Task: estimate the harmonic transition-state theory on RPBE//rev-vdW-DF2 result for CH3OH(ad) → CH2OH(ad) + H(ad) on EtCp/Ru(0001) (EtCp precoverage 1.3 × 10¹⁴ cm⁻²) (1.59 nm² cell) (remark: any barrier to entering the layer is left out).
Answer: log10 of the probability of reaction per impinging gas molecule at 300 °C, provided the layer does not block it -12.3

Q: What does harmonic transition-state theory on optB88-vdW//rev-vdW-DF2 give for the loss of one H atom from adsorbed Si2H6 to the Mo(110) surface, leaving SiH3SiH2* and H*, at an oxygen precoverage of 10.7 atoms per nm² (1.12 nm² cell) (remark: the same calculation in rev-vdW-DF2 missed its lab check on clean surfaces' barriers; the layer has a lower arrangement that the search missed; the barrier may be too low, as DFT didn't follow the whole path; any barrier to entering the layer is left out)?
A: The log10 of the probability of reaction per impinging gas molecule at 300 °C, provided the layer does not block it is -0.1.

Q: What does harmonic transition-state theory on RPBE//rev-vdW-DF2 give for scission of surface-bound (CH3)2NNH2 into surface-bound N(CH3)2 and NH2 on Ir(111) predosed with F to 9.7 atoms/nm² (1.03 nm² cell) (remark: the barrier may be too low, as DFT didn't follow the whole path; any barrier to entering the layer is left out)?
A: The log10 of the probability of reaction per impinging gas molecule at 300 °C, provided the layer does not block it is 0.0.